DFT results

Task: estimate the rev-vdW-DF2 result for the reaction HCHO* → CH2* + O* on Rh(111) precovered with 1.9 (Cp) per nm² (1.57 nm² cell) (remark: this method missed its lab check on clean surfaces' barriers; the clean surface's cell may differ in width).
Answer: change in apparent activation energy relative to the clean surface, both measured from the gas phase 0.00 eV

Task: estimate the HSE06 on r²SCAN geometries result for a Ga atom (bonded to 4 O; 3.84 Å from the defect) at an O vacancy holding one H (charge +1; as H on metal; the missing O was bonded to 1 In and 2 Ga; nearest metals Ga at 1.8 Å, In at 2.3 Å, Ga at 3.0 Å, Ga at 3.6 Å and Ga at 3.7 Å) in amorphous In-Ga mixed oxide with a molar In-to-Ga ratio of 1:5 (remark: such values missed their lab check; a learned potential made the glass; includes a lasting rearrangement of the glass; the sign means little, as η is near 1).
Answer: C_Q(⁷¹Ga) -20.0 MHz

Task: estimate the harmonic transition-state theory on rev-vdW-DF2 result for the SiCl3–H bond-breaking step SiHCl3* → SiCl3* + H* on Ni-terminated δ-Ni2Si(100) (b < a < c) with 5.7 Cl nm⁻² preadsorbed (1.05 nm² cell) (remark: this method missed its lab check on clean surfaces' barriers; may be too fast, as any rise to the separated fragments isn't counted).
Answer: base-10 logarithm of the forward reaction rate constant in s⁻¹ at 200 °C 11.2, base-10 logarithm of the forward reaction rate constant in s⁻¹ at 300 °C 11.5, base-10 logarithm of the forward reaction rate constant in s⁻¹ at 400 °C 11.8 and log10 of the reactive sticking coefficient at 300 °C, neglecting site blocking by the layer 0.0

Q: What does DD-RSH-CAM give for interstitial P in B4C (space group Cm) (remark: a lower state may be missing; this method missed its lab check)?
A: The highest stable defect charge state is 3 e and the minimum stable charge q_min is -3 e.